Sr3Al2O6 in I4/mmm; GW (G0W0@r²SCAN); computed bandgap energy: 4.54 eV; vs lab value: Sr3Al2O6 (Pa-3): band gap 6.3 eV
CsKCd2Cl6 in Cmcm; r²SCAN+rVV10; E_form: -1.77 eV per atom
C10H10Br2Cu2N2 in P-1, No. 2; r²SCAN+rVV10; ⟨V_Bader⟩(N): 12.3 Å3; ⟨V_Bader⟩(H): 6.0 Å3; ⟨V_Bader⟩(Cu): 14.0 Å3; ⟨V_Bader⟩(C): 9.5 Å3; ⟨V_Bader⟩(Br): 33.9 Å3
Pr2Ni7 in R-3m; r2SCAN; Fermi-level DOS projected onto Pr 5d orbitals (per eV per Pr atom): 0.36; Fermi-level DOS projected onto Ni 3d orbitals (per eV per Ni atom): 0.73